We ran PBEsol on HSE06 geometries on the complex formed by a Si-on-C antisite and vanadium incorporated on the Si sublattice in 4H-CSi (4H polytype, charge -1, spin 1, on the quasi-cubic site of C and the quasi-cubic site of Si, about C3v symmetry, nucleus: Si with 3 C at 1.88 to 1.89 Å and 1 Si at 2.17 Å, 3.78 Å from the atom with the most spin, mean of 3 alike) and found that its net spin on the atom (in its Voronoi cell) is 0.012 electrons.
We ran PBEsol on HSE06 geometries on the S–Sb complex (S_Si–Sb_Si) in diamond cubic Si [Fd-3m, no. 227] (charge 0, spin 1/2, about C3v symmetry, nucleus: Si with 4 Si at 2.35 to 2.37 Å, 3.75 Å from the atom with the most spin, mean of 6 alike) (remark: the cell is far too small for this state) and found that its net spin on the atom (in its Voronoi cell) is 0.012 electrons.
When S on N's site next to Si on Al's site in wurtzite AlN [P63mc] (charge +1, spin 1/2, about Cs symmetry, nucleus: Al with 4 N at 1.89 to 1.93 Å, 3.28 Å from the atom with the most spin) is calculated with hybrid DFT (HSE06), the net spin on the atom (in its Voronoi cell) is 0.017 electrons, the net s spin on the atom (in its PAW sphere) is 0.006 electrons, the net p spin on the atom (in its PAW sphere) is 0.006 electrons and the net d spin on the atom (in its PAW sphere) is 0.001 electrons.
When the Ga–Ga complex (Ga_Si–Ga_Si) in zinc-blende Si0.5Ge0.5 (an ordered alloy, charge -1, spin 1/2, about C2v symmetry, nucleus: Ge with 2 Si at 2.37 Å and 2 Ga at 2.44 Å, with the most spin) is calculated with hybrid DFT (HSE06) (remark: the cell is far too small for this state), the net spin on the atom (in its Voronoi cell) is 0.112 electrons, the net s spin on the atom (in its PAW sphere) is 0.001 electrons, the net p spin on the atom (in its PAW sphere) is 0.070 electrons and the net d spin on the atom (in its PAW sphere) is 0.002 electrons.
When Cd incorporated on the Hf sublattice (Cd_Hf) in monoclinic HfO2 (charge -1, spin 1/2, about C1 symmetry, nucleus: Hf with 7 O at 2.08 to 2.16 Å, 2.08 Å from the atom with the most spin) is calculated with DD-PBE0 on HSE06 geometries (remark: this charge is never the stable one), the net spin on the atom (in its Voronoi cell) is -0.016 electrons.
When the F–W complex (F_O–W_Hf) in ordered Hf0.5Zr0.5O2 [Pc, no. 7] (polar orthorhombic phase, Hf and Zr in alternate (001) planes, charge 0, spin 3/2, on the O site with 2 Hf and 1 Zr at a mean 2.11 Å, about C1 symmetry, nucleus: W with 5 O at 2.04 to 2.16 Å and 1 F at 2.20 Å, part of the defect and with the most spin) is calculated with hybrid DFT (HSE06), the net spin on the atom (in its Voronoi cell) is 2.202 electrons, the net s spin on the atom (in its PAW sphere) is 0.124 electrons, the net p spin on the atom (in its PAW sphere) is 0.005 electrons, the net d spin on the atom (in its PAW sphere) is 2.049 electrons and the net f spin on the atom (in its PAW sphere) is 0.002 electrons.
When the N–H complex (N_O–H_i) in bixbyite O3Y2 (charge +1, spin 1/2, about C1 symmetry, nucleus: Y with 5 O at 2.19 to 2.29 Å, 1 H at 2.43 Å and 1 N at 2.44 Å, 2.44 Å from the atom with the most spin) is calculated with DD-PBE0 on HSE06 geometries (remark: this charge is never the stable one), the net spin on the atom (in its Voronoi cell) is 0.028 electrons.
We ran r2SCAN on HSE06 geometries on the C–Zr complex (C_O–Zr_Si) in α-quartz O2Si (charge +1, spin 1/2, about C1 symmetry, nucleus: Si with 3 O at 1.60 to 1.72 Å and 1 C at 1.82 Å, 1.82 Å from the atom with the most spin) (remark: a lower, rearranged state exists) and found that its net spin on the atom (in its Voronoi cell) is 0.033 electrons.
We ran r2SCAN on HSE06 geometries on Si on Zr's site next to interstitial H in monoclinic ZrO2 [P21/c] (charge 0, spin 1/2, about C1 symmetry, nucleus: Si with 3 O at 1.63 to 1.66 Å and 1 Zr at 2.87 Å, part of the defect and with the most spin) (remark: this charge is never the stable one) and found that its net spin on the atom (in its Voronoi cell) is 0.387 electrons.
We ran PBEsol on HSE06 geometries on the Cl–F complex (Cl_O–F_O) in corundum (Al2O3) (charge -1, spin 1/2, about C1 symmetry, nucleus: F with 3 Al at 1.80 to 2.03 Å and 1 O at 2.06 Å, part of the defect, 1.8 Å from the atom with the most spin) (remark: this charge is never the stable one) and found that its net spin on the atom (in its Voronoi cell) is 0.049 electrons.
We ran PBEsol on HSE06 geometries on Mn incorporated on the Ga sublattice (Mn_Ga) in zinc-blende AsGa (charge 0, spin 2, about C3v symmetry, nucleus: Mn with 4 As at 2.50 to 2.52 Å, part of the defect and with the most spin) and found that its net spin on the atom (in its Voronoi cell) is 4.182 electrons.
When Ag on Si's site in beta-Si3N4 [P63/m] (charge +1, spin 2, about Cs symmetry, nucleus: Si with 4 N at 1.71 to 1.76 Å, 1.76 Å from the atom with the most spin, the lower in axial coupling's size of 2 such) is calculated with r2SCAN on HSE06 geometries (remark: the ground state is unsure), the net spin on the atom (in its Voronoi cell) is 0.002 electrons.
We ran PBEsol on HSE06 geometries on Ir incorporated on the Ge sublattice (Ir_Ge) in rutile GeO2 (charge +1, spin 1, about D2h symmetry, nucleus: Ir with 6 O at 1.92 to 1.93 Å, part of the defect and with the most spin) and found that its net spin on the atom (in its Voronoi cell) is 0.990 electrons.